DFT results

* (101)-oriented alpha-cristobalite SiO2 with a silanol number of 4.9 OH/nm2 (all single silanols), reaction O-SiHCl2* + H2O2 → O-SiHCl(OOH)* + HCl (co-reactant's ligand exchange; following O-H* + SiHCl3 → O-SiHCl2* + HCl; the grafted Si is bonded to one O of the surface), 1.63 nm² supercell: r2SCAN+rVV10 highest occupied level of the slab relative to the vacuum level before the reaction -8.08 eV, vacuum-referenced LUMO level of the slab prior to the reaction -1.37 eV, transition-state shift in the cell's outward dipole with respect to the surface before the reaction step -0.54 e Å
* β-Si3N4(0001) (NH2: 6.0/nm², NH: 6.0/nm²), reaction N-GaMe2* + NH3 + NH3 → N-GaMe(NH2)* + CH4 + NH3 (co-reactant's ligand exchange; following N-H* + GaMe3 → N-GaMe2* + CH4; the grafted Ga is bonded to one N and one NH2 of the surface), 1.50 nm² supercell: r2SCAN+rVV10 (remark: other bonds change too) ε_HOMO of the product slab relative to the vacuum level after removal of any volatile product -4.31 eV, E_LUMO − E_vac of the slab after reaction, with any gaseous byproduct removed -0.73 eV, change in outward dipole moment per cell from the pre-reaction to the post-reaction surface (any gaseous product removed) 0.26 e Å
* Ge(111) with a single chlorine atom chemisorbed on each first-layer germanium atom, etch step F(g) → F (on the site's own Ge), with none of the surface's bonds parted (the first reaction of F• near the Ge-Ge back bond of (*Ge)3GeCl), 1.25 nm² surface cell: r2SCAN+rVV10 (remark: its k-points omit Γ, so the gap may be too wide) highest occupied level of the slab relative to the vacuum level before reaction -6.28 eV, E_LUMO − E_vac of the slab before reaction -4.91 eV